Simulation summary

formula  symmetry  system  theory  remark  formation energy from the elements [eV per atom]
monoclinic NaAg<sub>2</sub>Tl<sub>3</sub>S<sub>6</sub>  #12  -  DFT (r2SCAN)  -  -0.36
tetragonal KGaPo<sub>2</sub>  #140  -  DFT (r2SCAN)  -  -0.66
tetragonal CsRbCaCl<sub>4</sub>  #107  -  DFT (r2SCAN)  -  -2.48
monoclinic Sc<sub>2</sub>GeO<sub>5</sub>  #15  -  MACE-MPA-0 (machine-learned potential)  -  -3.04
tetragonal BaIr<sub>2</sub>Sn<sub>2</sub>  #139  -  DFT (PBEsol)  -  -0.41
rhombohedral AuInSn<sub>2</sub>  #160  -  rMS-RPBEl  doubtful: it includes the strain energy of another functional's geometry  -0.10
hexagonal Ti<sub>4</sub>SnC<sub>2</sub>Se  #187  -  vdW-DF3-opt2  doubtful: it includes the strain energy of another functional's geometry  -0.99
tetragonal SrAu<sub>4</sub>ZnIn  #119  -  PET-OMAD-S (machine-learned potential)  -  -0.44
trigonal Zr<sub>2</sub>TiPt<sub>9</sub>  #164  -  OFR2  doubtful: it includes the strain energy of another functional's geometry  -0.99
monoclinic RbMgMnCl<sub>6</sub>  #5  -  hybrid DFT (HSE06)  -  -1.69
ordered HfSTe<sub>0.5</sub>Se<sub>0.5</sub>  -  nanosheet  MS2  doubtful: it includes the strain energy of another functional's geometry  -1.38
Ba3SrO8  Fmmm  -  SevenNet-l3i5 (machine-learned potential)  -  -1.83
rhombohedral ordered Rb<sub>0.75</sub>K<sub>0.25</sub>InSbH  #160  -  PET-OMat-S (machine-learned potential)  -  -0.27
hexagonal Sc<sub>3</sub>Ru<sub>2</sub>PdIn<sub>3</sub>  #189  -  DFT (PBEsol)  -  -0.49
cubic RuPdP  #216  -  hybrid DFT (HSE06)  doubtful: it includes the strain energy of another functional's geometry  -0.62
rhombohedral Ba<sub>4</sub>ZrTa<sub>3</sub>O<sub>12</sub>  #166  -  MACE-MPA-0 (machine-learned potential)  -  -3.03